At the r²SCAN level, Ta4WRu3 (#123) shows a formation energy of -0.3 eV/atom. According to LDA, CaCoRuSiGe (P4mm) (1 + 1 superlattice) (remark: doubtful: it includes the strain energy of another functional's geometry) has a formation energy of -0.6 eV/atom. According to HSE, HfRu2Cu (P4/mmm) (remark: doubtful: it includes the strain energy of another functional's geometry) has a formation energy of -0.3 eV/atom. According to PET-OMat-S (machine-learned potential), NbZnCd2 (#123) has a formation energy of 0.1 eV/atom. According to r²SCAN, Sr4CaCdN2Bi2 (#123) (1 + 1 superlattice) has a formation energy of -1.0 eV/atom. At the PET-OMat-S (machine-learned potential) level, TiNbPt2Si2 (Pmc21) (1 + 1 superlattice) shows a formation energy of -0.9 eV/atom. According to r²SCAN, Hf2ZnN (#63) has a formation energy of -1.1 eV/atom. According to r²SCAN+rVV10, Sc2NiRuGa2 (#51) (1 + 1 superlattice) has a formation energy of -0.6 eV/atom. According to PET-OMAD-S (machine-learned potential), Ba2CaMgPb2 (#14) (2 + 2 superlattice) has a formation energy of -0.6 eV/atom. According to GGA-PBEsol, TaMoCr2C2 (#6) has a formation energy of -0.2 eV/atom. At the GGA-PBEsol level, SrPdAu4 (P-6m2) shows a formation energy of -0.5 eV/atom. At the OFR2 level, ordered Ta0.5Nb0.5VCr (#115) (2 + 2 superlattice) shows a formation energy of -0.1 eV/atom. According to SevenNet-0+D3(BJ) (machine-learned potential), CuAgC4N6 (#12) (1 + 1 superlattice) (remark: doubtful: it relaxed to a cell whose proportions differ from the given one's by over 8%) has a formation energy of 0.3 eV/atom. At the HSE level, BaSrMg2P2H2 (P3m1) (2 + 2 superlattice) shows a formation energy of -0.9 eV/atom. According to GGA-PBEsol, scheelite-type CaSeO4 has a formation energy of -1.7 eV/atom. When CaSeO4 (phase not stated) is measured, the formation enthalpy is -265.25 kcal/mol (298 K). According to r²SCAN, NiIr2Si2 (#164) has a formation energy of -0.6 eV/atom.